{"compound": "Mn2Ti6Hf", "space_group": "#12", "method": "r2SCAN", "G [GPa]": 62.0, "Young modulus [GPa]": 161, "Poisson ratio": 0.30, "density [g/cm^3]": 6.64, "bulk modulus under hydrostatic loading [GPa]": 134, "universal elastic anisotropy index": 0.44}
{"compound": "C8H10O4", "space_group": "#2", "method": "r²SCAN+rVV10", "energy separation between the two highest valence bands [eV]": 0.10}
{"compound": "Ni5AsSe2", "space_group": "I4/mmm", "method": "r²SCAN+rVV10", "E_f [eV/atom]": -0.26}
{"compound": "Pu3Ba4O10", "space_group": "#12", "method": "r²SCAN+U", "cell volume per atom [Å³ per atom]": 17.9}
{"compound": "Sn3Rh9Lu3Si2", "space_group": "#189", "method": "r2SCAN", "ρλ figure of merit along the worst transport axis [×10⁻¹⁶ Ω m²]": 88.5}
{"compound": "ZnRhZrMg", "space_group": "#216", "method": "r2SCAN", "C_abs/V of a small sphere in water (400–700 nm) [μm²/μm³]": 13, "C_abs/V of a small sphere in water (700–1350 nm) [μm²/μm³]": 7.7}
{"compound": "C11H9F3N2O3", "space_group": "#2", "method": "r²SCAN with spin–orbit coupling", "spin-orbit-induced spin splitting in the valence band [meV]": 0.00, "valence-band spin-splitting coefficient α [eV Å]": 0.00, "spin-orbit-induced spin splitting in the conduction band [meV]": 0.00, "spin-splitting coefficient αCB [eV Å]": 0.00}
{"compound": "GaZnNi2Sc4", "space_group": "#166", "method": "r2SCAN", "lightness (L*)": 68, "CIELAB a*": 0.00, "b*": -12, "chroma in the CIE L*a*b* colour space": 12}